Calculated properties

| compound | space group | case | functional | remark | result |
|---|---|---|---|---|---|
| isolated system of one neutral strontium atom and one neutral tellurium atom | - | lowest electronic state found, relative to the separate atoms | scalar-relativistic PBE0 | not checked against measurements | pair potential V(r) at r = 0.7 Å 995.1 eV; pair potential V(r) at r = 0.8 Å 602.1 eV; pair potential V(r) at r = 0.9 Å 379.2 eV; pair potential V(r) at r = 1 Å 249.8 eV; pair potential V(r) at r = 1.1 Å 170.0 eV; pair potential V(r) at r = 1.2 Å 117.7 eV |
| low-density amorphous InGaZnO₄ (4.75 g/cm³) | - | O atom (neighbours Ga at 1.80 Å (which has 4 O), Ga at 1.84 Å (4 O), Zn at 2.03 Å (4 O)), defect-free, quenched sample 6 | DFT-r2SCAN | not checked against measurements; a learned potential made the glass | initial-state ΔBE(O 1s) vs. the O mean in the defect-free film -0.24 eV |
| amorphous Si3N4 with 4.3 NH2 and 4.3 NH per nm² | - | reaction B2H6 → B2H6* (in which its B-H bond parts), 1.16 nm² cell | ωB97M-V//r2SCAN+rVV10 with a CCSD(T) cluster correction | not checked against measurements; its edge-sharing tetrahedra may be unusually reactive; one patch of a glass that a learned potential made; other bonds change too; the slab has a lower form | reaction energy to the adsorbed products, relative to the separated reactants -0.97 eV |
| monoclinic zirconium oxide | - | fluorine-on-oxygen substitution, threefold O site, charge +1, no free-carrier scattering, 1e20 defects/cm³, axes a < b < c | r2SCAN + T-matrix and Boltzmann transport | this method missed its lab check on dopants that give free carriers; the defect's scattering is probably a little low; the host's anharmonic force constants fit less well than usual | κL along a at 300 K 10.2 W m⁻¹ K⁻¹; lattice contribution to the thermal conductivity along [010] at 300 K 11.9 W m⁻¹ K⁻¹; phonon thermal conductivity normal to the (001) plane at 300 K 9.06 W m⁻¹ K⁻¹ |
| wurtzite-type Zn₀.₆₇Mg₀.₃₃O containing Ga at 12.5% of cation sites and charge-balancing cation vacancies at 6.25% of cation sites | - | stress-free, one quasi-random Zn23Mg16Ga6O48 cell | r2SCAN+rVV10 | this method missed its lab check | high-frequency dielectric constant perpendicular to the c axis 3.50; electronic dielectric constant along [0001] 3.56 |
| initially pristine α-quartz SiO₂(0001) siloxane surface in which 1.4 oxygen atoms per nm² have each been exchanged for 2 Cl | - | 1.44 nm² cell | r2SCAN+rVV10 | a rebuilt layer, which a real surface needn't reach | vacuum level shift relative to the unmodified surface, referenced to the electrostatic potential deep in the slab 0.05 eV |
| substitutional C at the O site in an amorphous HfO₂ stack between TaN(001) electrodes with 4.8 extra O/nm² | - | 2.0 Å from the electrode's outer plane at interface 1, at a site bonded to 2 Hf + 1 Ta, 8.0×10¹³ per cm² | LAK | one site in one model; not checked against measurements | formation energy for an electron chemical potential equal to the electrode Fermi level, using graphite and gas-phase O₂ molecules as references 5.94 eV |
| NbAs | I41md | free-standing 0.52 nm thick (100) film, 3 atomic layers | PBEsol on rescaled r2SCAN geometries | this method missed its lab check on elements' work functions | WF 4.53 eV |
| isolated system of one neutral nickel atom and one neutral cadmium atom | - | lowest electronic state found, relative to the separate atoms | scalar-relativistic LDA | not checked against measurements | pair potential V(r) at r = 0.3 Å 8443.0 eV; pair potential V(r) at r = 0.35 Å 5675.7 eV; pair potential V(r) at r = 0.4 Å 3942.6 eV; pair potential V(r) at r = 0.45 Å 2839.6 eV; pair potential V(r) at r = 0.5 Å 2057.4 eV; pair potential V(r) at r = 0.6 Å 1075.7 eV |
| gaseous Mo(C6H6)(CO)3 | - | name: (benzene)tricarbonylmolybdenum | binary-encounter-Bethe (BEB) theory on Hartree-Fock orbitals with an ωB97M-V threshold | not checked against measurements; Hartree-Fock's electronic state may differ from DFT's | rate coefficient for ionization by electron impact (Maxwell–Boltzmann distribution, k_BT_e = 2 eV) 1.6e-15 m³/s; rate coefficient for ionization by electron impact (Maxwell–Boltzmann distribution, k_BT_e = 3 eV) 8.4e-15 m³/s; rate coefficient for ionization by electron impact (Maxwell–Boltzmann distribution, k_BT_e = 5 eV) 4e-14 m³/s; rate coefficient for ionization by electron impact (Maxwell–Boltzmann distribution, k_BT_e = 10 eV) 1.8e-13 m³/s |
| wurtzite gallium(III) nitride | - | oxygen-on-nitrogen substitution paired with a germanium-on-gallium substitution, in its lowest form at each charge | DD-r2SCAN | not checked against measurements | lowest principal elastic dipole moment at charge 0 (positive sign: defect expands the lattice) 1.2 eV; middle principal value of the elastic dipole tensor Pij at q = 0 (positive = expands the crystal) 2.3 eV; highest principal component of the elastic dipole tensor, P_max (charge state 0, positive for expansion of the host) 13.6 eV |
| an extra Bi atom in amorphous Al2O3 | - | charge +1, mean over cells | DFT-r2SCAN | a learned potential made the glass | q_Bader(Bi) at the starting point of migration 0.69 e; total magnetic moment in the initial state of migration 0 Bohr magnetons; nearest-neighbour distance of Bi in the initial state of migration 2.24 Å; elastic strain energy of the glass network at the start of migration 2.48 eV |
| a Si dangling bond (backed by three O) near the interface of SiO2 on Si(110) | - | 4.3 Å into the amorphous SiO2 from interface 2, Fermi level at the VBM of Si, against H2 molecules | DFT-HSE06 | one site in one model; not checked against measurements | E_f from the H-passivated site, q = +1 1.14 eV; E_f from the H-passivated site, q = 0 1.98 eV; E_f from the H-passivated site, q = -1 3.99 eV |
| the gas-phase dissociative electron attachment e⁻ + SBr → S⁻ + Br | - | - | CCSD(T)//ωB97X-D3(BJ) | not checked against measurements | thermodynamic threshold (T = 0 K) 0.36 eV |
| CoSi2 | Fm-3m | dissolved Ni, rich limits set by the pure elements or spontaneous vacancies, ignoring other compounds | optB86b-vdW on r2SCAN geometries | the same calculation in r2SCAN missed its lab check; this route is in doubt | equilibrium activation energy for diffusion by the Co vacancy mechanism, relative to its most stable site (Co-rich limit) 5.30 eV; equilibrium Ea for Si-vacancy-assisted diffusion from the ground-state site, Co-rich 4.04 eV; equilibrium Ea for Co-vacancy-assisted diffusion from the ground-state site, Si-rich 3.27 eV; equilibrium activation energy for diffusion by the Si vacancy mechanism, relative to its most stable site (Si-rich limit) 6.04 eV |
| CH₃CHCH/ScSi(010) (Sc/Si-terminated, axis convention c < a < b) | - | - | rev-vdW-DF2 | the program warned about an electronic state | adsorbate net charge from Bader charge analysis -0.75 e; Δφ on adsorption at 1.16 nm² per adsorbate 0.10 eV; ω_max of the adsorbate (harmonic) 3008 1/cm |
| CH₃NHCH* dissociation to CH₃NHC* + H* at the (101̄1) surface of ruthenium | - | - | RPBE//rev-vdW-DF2 | - | activation energy from the adsorbed reactant 0.36 eV |
| SiCl₃CH₃* → CH₃* + SiCl₃* over the Si-terminated (011) facet of PtSi (b < a < c) | - | - | r2SCAN+rVV10//rev-vdW-DF2 | not checked against measurements | reaction energy for separately adsorbed reactants and products -1.55 eV |
| In-Ga-Zn oxide (amorphous, 1:3:2 metal atomic ratio) | - | O atom (bonded to 2 Ga and 1 Zn; to 3 Ga without the defect; 1.81 Å from the defect) at an O vacancy holding two H (charge +2; as one H on metal and a hydroxyl; the missing O was bonded to 2 Ga and 1 Zn; nearest metals Ga at 1.7 Å, Zn at 1.9 Å, Ga at 2.5 Å, Ga at 3.1 Å and In at 3.5 Å) | LAK on r2SCAN geometries | such values missed their lab check; a learned potential made the glass | ¹⁷O NMR quadrupolar coupling parameter C_Q 4.79 MHz |
| CH2NC adsorbed on Cu(111) | - | - | rev-vdW-DF2 | - | adsorbate net charge from Bader charge analysis -0.36 e; Δφ on adsorption at 0.9 nm² per adsorbate -0.70 eV; ω_max of the adsorbate (harmonic) 3112 1/cm |
| non-crystalline SiOₓ of composition x = 1.5 (Si₄₄O₆₆ cell) | - | reaction Si-O + H2O → Si-OH + H-O of one molecule with one Si-O bond, at one 1.65 Å bond picked for a low transition state, with the attacked Si bonded to 3 O and 1 Si, and the leaving O to 2 Si at an angle of 121° to the bond | r2SCAN on r2SCAN+rVV10 geometries | barely checked against measurements; the glass is a bond-switching model; probably about 0.2 eV too low, to judge by coupled cluster on molecules; the highest of 2 saddles | reaction barrier measured from the free molecule and the empty glass 0.79 eV; energy barrier relative to the most stable pre-reaction complex at the bond 1.14 eV |
| non-crystalline In-Zn oxide of metal composition In:Zn = 5:1 | - | O atom (bonded to 3 In and 1 Zn; 4.00 Å from the defect) at an O vacancy holding two H (charge +2; as one H on metal and a hydroxyl; the missing O was bonded to 3 In; nearest metals In at 2.1 Å, In at 2.1 Å, In at 2.3 Å, In at 3.4 Å and In at 3.6 Å) | DFT-r2SCAN | such values missed their lab check; a learned potential made the glass; includes a lasting rearrangement of the glass | ¹⁷O NMR quadrupolar coupling parameter C_Q -1.94 MHz; quadrupolar asymmetry 0.86 |
| non-crystalline In-Ga oxide of metal composition In:Ga = 1:2 | - | Ga atom (bonded to 5 O; 2.96 Å from the defect) at interstitial H (charge +1; as a hydroxyl; nearest metals Ga at 2.4 Å, Ga at 2.4 Å, Ga at 2.7 Å, Ga at 2.8 Å and Ga at 3.0 Å) | HSE06 on r2SCAN geometries | such values missed their lab check; a learned potential made the glass; includes a lasting rearrangement of the glass | gallium-71 quadrupolar coupling C_Q 22.3 MHz |
| first intermediate in the aqueous oxidation of the Ge-Si bond of GeHF2-SiH3 (a cluster model of SiGe) by H2O2 | - | 3 further explicit waters, etchant at 1 mol/L, multistep oxidation; at this point: with the bond whole | B3LYP-D4/C-PCM | - | distance between the central Ge and the leaving Si 2.740 Å |
| gaseous SnH3(SiH3) | - | name: trihydrido(silyl)tin | ωB97M-V//ωB97X-D3(BJ) | - | Si(3p) character of the hole left by vertical ionisation 37 %; Sn(5p) character of the hole left by vertical ionisation 33 %; H(1s) character of the hole left by vertical ionisation 23 %; share of the vertical-ionization hole orbital not accounted for by the isolated atoms' occupied shells 5 %; RMS radius of the vertically ionized orbital 1.9 Å |
| Si2Cl6 adsorbed on amorphous HfO2 with 6.7 OH per nm² | - | coverage 0.84 per nm², intact | ωB97M-V//r2SCAN+rVV10 | not checked against measurements; one small patch, and a learned potential made the glass; at best metastable, as a reacted form is lower in r2SCAN+rVV10 | E_ads (negative for stable adsorption) -1.83 eV |
| interstitial In atom in organosilicate glass (SiCOH) with a single methyl group per Si | - | charge +1, mean over cells | DFT-r2SCAN | not checked against measurements; the glass is a bond-switching model | effective migration barrier over 10 Å, measured from the lowest site 0.87 eV |
| Hf(OMe)4 adsorbed on TiN(111), with a full layer of O in the places of the next N | - | coverage 1.08 per nm², reacted: split into HfC3H9O3 (on O) and CH3O (on Ti), 1 Hf-O bond opened | vdW-DF2 | not checked against measurements; an idealized termination; counts from the monomer, though the vapour can be largely dimers; other products may be lower | ΔE_ads, reactive, from the gas phase (exothermic < 0) -2.66 eV |
| Σ81 (778)[1-10] symmetric tilt grain boundary in bcc W | - | - | LAK + Landauer transport | the same calculation in r2SCAN missed its lab check | Sharvin-corrected specific resistance 1.56 fΩ m²; mean reflection coefficient for electrons 53.4 %; Landauer conductance per unit cross-sectional area 0.3424 ×10¹⁵ S/m² |
| an adlayer of OH on Si-terminated HfSi(210) (axes b < c < a) | - | 1.07 nm² cell | RPBE//rev-vdW-DF2 | not checked against measurements; lies above a mixture of thinner and denser layers in rev-vdW-DF2 | average formation energy per adsorbate at a coverage of 5.6 nm⁻², relative to gas-phase H₂O and H₂ -0.74 eV; average formation energy per adsorbate at a coverage of 11.2 nm⁻², relative to gas-phase H₂O and H₂ -0.46 eV |
| Si(110) surface with all other sites capped by H | - | band of the Si-H stretch of SiH3 bonded to Si (3 modes per cell) at the reacting site after the step SiH4(g) → SiH3* + H* (at two bonded surface atoms (bare Si and bare Si)), 1.3 nm² cell | r2SCAN+rVV10 | not checked against measurements; this method's intensities are noisy on Si and Ge, and weak ones by twofold or more; the product may have lower forms | IR intensity per cell with the field normal to the surface 28 km/mol |
| F in the symmetric tilt Σ3(112)/[11̄0] GB of fcc Rh | - | one solute atom per 0.71 nm² | RPBE | the same calculation in r2SCAN missed its lab check | solute segregation energy to the lowest-energy site from a substitutional site in bulk Rh (negative if bound) -0.96 eV |